| crystal | space group | case | theory | net magnetization [Bohr magnetons per atom] |
|---|---|---|---|---|
| tetrataenite (NiFe) | - | (110)-oriented surface, thickness t = 10.5 Å | DFT (PBEsol) | 1.66 |
| PdIr3Co12 | P-6m2 | - | r2SCAN meta-GGA | 1.47 |
| hexagonal close-packed nickel | - | (0001)-oriented surface, thickness t = 8.0 Å | DFT (PBE) | 0.65 |
| MnFe2Co | Cmmm | - | DFT (PBEsol) | 1.77 |
| Ir2P (diiridium phosphide) | - | (111)-cut slab, thickness ~10 Å, Co replacing the outermost Ir atoms | DFT (PBE) | 0.26 |
| Fe | - | (111) film, about 7 Å thick, with Ru for the outermost Fe | LDA (VWN) | 1.76 |
| TiVTe4 | P2/m | - | rVV10 | 0.23 |